Simulation summary

r²SCAN+rVV10 predicts that SnOS (space group Pca21) has a formation energy per atom of -0.87 eV per atom.

As measured, SiC (P63mc) has a band gap of 2.86 eV (8H, indirect, exciton gap). r²SCANh gives 8H-SiC (space group P63mc) a calculated band gap of 2.71 eV.

r²SCAN predicts that HfZr3Pd (space group I4mm) has a bulk modulus B_0 of 107 GPa.

r²SCAN+U predicts that Al2RuVO6 (space group P-1) (remark: the magnetic order is undecided) has a net magnetization of 0.00 μ_B/atom.

r²SCAN+U+rVV10 predicts that AgMnSbO4F2 (space group P-1) has a calculated band gap of 0.70 eV.

r²SCAN+U predicts that CuSi2O5 (space group Pmma) (remark: the magnetic order is undecided) has a largest atom-resolved magnetic moment of 0.75 μB, a μ_0M_s of 0.12 T and a ferromagnetic stabilization energy relative to the lowest competing magnetic order of 0.0 meV per magnetic atom.

HSE predicts that Rh3B7O13Br (space group F-43c) has a calculated minimum direct band gap of 3.11 eV.

r²SCAN predicts that CaScCH (space group P63mc) has a calculated minimum direct band gap of 1.27 eV.

GGA-PBEsol gives Sc2Nb3Mn9Al (space group Imma) a formation energy per atom of -0.17 eV per atom.

r²SCAN gives YFe2GeC (space group Cmcm) a formation energy per atom of -0.38 eV per atom.

r²SCAN+rVV10 predicts that CoGeNS2 (space group Pc) has a formation energy per atom of -0.29 eV per atom.

AFQMC on cohesion (against r²SCAN) predicts that wolframite-type ScNbO4 (space group P2/c) has a cohesive energy correction ΔE_coh from AFQMC of 0.03 eV per atom.